Calculated properties

| compound | case | theory | remark | result |
|---|---|---|---|---|
| gaseous FeBr2 | - | ωB97M-V//PBE0-D3(BJ) | - | ground-state spin multiplicity, M = 2S + 1 5 |
| gaseous Rh(NO)⁺ | cation of: nitrosylrhodium | ωB97M-V//ωB97X-D3(BJ) | - | spin multiplicity of the lowest electronic state 2 |
| gaseous Ta(NEt2)3⁻ | anion of: tris(diethylamido)tantalum | ωB97M-V//ωB97X-D3(BJ) | more diffuse functions might bind the anion more; the ion is at best metastable | spin multiplicity of the lowest electronic state 2 |
| gaseous Rh(hfac)(CO) | hfac: hexafluoroacetylacetonate | ωB97M-V//ωB97X-D3(BJ) | - | spin multiplicity M of the ground electronic state 1 |
| gaseous NbCp(CO)4 | - | ωB97M-V//PBE0-D3(BJ) | - | spin multiplicity (2S + 1) of the lowest-energy spin state 1 |
| gaseous Cr(C2Me2)(CO)5 | C2Me2: 2-butyne | ωB97M-V//PBE0-D3(BJ) | - | ground-state spin multiplicity, M = 2S + 1 1 |
| gaseous RuCl2Br2⁺ | cation of: dibromodichlororuthenium | ωB97M-V//ωB97X-D3(BJ) | - | spin multiplicity of the lowest electronic state 2 |
| gaseous V(SH)⁻ | anion of: (sulfanyl)vanadium | ωB97M-V//ωB97X-D3(BJ) | - | spin multiplicity of the lowest electronic state 4 |
| gaseous MoOCl3 | - | ωB97M-V//ωB97X-D3(BJ) | - | spin multiplicity M of the ground electronic state 2 |
| gaseous Rh(O)H⁻ | anion of: hydridooxorhodium | ωB97M-V//ωB97X-D3(BJ) | a ground state's spin is unsure | spin multiplicity of the lowest electronic state 2 |
| gaseous [Ag(NEt2)]2 | - | ωB97M-V//PBE0-D3(BJ) | - | ground-state spin multiplicity, M = 2S + 1 1 |
| gaseous Mo(OSiH2OSiH2OH)(N(CH3)2)3 | - | ωB97M-V//ωB97X-D3(BJ) | - | spin multiplicity M of the ground electronic state 1 |
| gaseous GeMeF | name: fluoro(methyl)germanium | ωB97M-V//ωB97X-D3(BJ) | - | spin multiplicity of the lowest electronic state 1 |
| gaseous MoOI2 | - | ωB97M-V//PBE0-D3(BJ) | - | spin multiplicity (2S + 1) of the lowest-energy spin state 3 |
| gaseous Ru(dmbd)(CO)3 | dmbd: 2,3-dimethylbutadiene | ωB97M-V//PBE0-D3(BJ) | - | ground-state spin multiplicity, M = 2S + 1 1 |
| gaseous PH2⁺ | cation of: phosphorus dihydride | ωB97M-V//ωB97X-D3(BJ) | - | spin multiplicity of the lowest electronic state 1 |
| gaseous TaMeCl2⁻ | anion of: dichloro(methyl)tantalum | ωB97M-V//ωB97X-D3(BJ) | a ground state's spin is unsure | spin multiplicity of the lowest electronic state 2 |
| gaseous Ta(NMe2)2 | - | ωB97M-V//PBE0-D3(BJ) | - | ground-state spin multiplicity, M = 2S + 1 2 |
| gaseous MoF4⁻ | anion of: molybdenum tetrafluoride | ωB97M-V//ωB97X-D3(BJ) | - | spin multiplicity of the lowest electronic state 4 |
| gaseous In(guan) | guan: N,N'-diisopropyl-2-dimethylamidoguanidinato | ωB97M-V//PBE0-D3(BJ) | - | ground-state spin multiplicity, M = 2S + 1 1 |
| gaseous Ga(AsH3) | name: (arsine)gallium | ωB97M-V//ωB97X-D3(BJ) | - | spin multiplicity of the lowest electronic state 2 |
| gaseous YMe2⁻ | anion of: dimethylyttrium | ωB97M-V//ωB97X-D3(BJ) | - | spin multiplicity of the lowest electronic state 1 |
| gaseous BEtCl⁻ | anion of: chloro(ethyl)boron | ωB97M-V//ωB97X-D3(BJ) | - | spin multiplicity of the lowest electronic state 1 |
| gaseous FeCl(CO)⁻ | anion of: carbonylchloroiron | ωB97M-V//ωB97X-D3(BJ) | spin-contaminated | spin multiplicity of the lowest electronic state 3 |
| gaseous W(C2H5)Cl4 | - | ωB97M-V//ωB97X-D3(BJ) | - | spin multiplicity M of the ground electronic state 2 |
| gaseous NiCl2 | - | ωB97M-V//PBE0-D3(BJ) | - | ground-state spin multiplicity, M = 2S + 1 3 |
| gaseous Ir(PMe3)⁻ | anion of: (trimethylphosphine)iridium | ωB97M-V//ωB97X-D3(BJ) | a ground state's spin is unsure; more diffuse functions might bind the anion more; the ion is at best metastable | spin multiplicity of the lowest electronic state 1 |
| gaseous BaI⁻ | anion of: barium monoiodide | ωB97M-V//ωB97X-D3(BJ) | - | spin multiplicity of the lowest electronic state 1 |
| gaseous ZrCl(OH)⁻ | anion of: chloro(hydroxo)zirconium | ωB97M-V//ωB97X-D3(BJ) | - | spin multiplicity of the lowest electronic state 2 |
| gaseous MoH3⁻ | anion of: molybdenum trihydride | ωB97M-V//ωB97X-D3(BJ) | - | spin multiplicity of the lowest electronic state 5 |
| gaseous Co(CO)3 | - | ωB97M-V//PBE0-D3(BJ) | - | ground-state spin multiplicity, M = 2S + 1 2 |
| gaseous TaF(NH2) | name: amidofluorotantalum | ωB97M-V//ωB97X-D3(BJ) | a ground state's spin is unsure | spin multiplicity of the lowest electronic state 2 |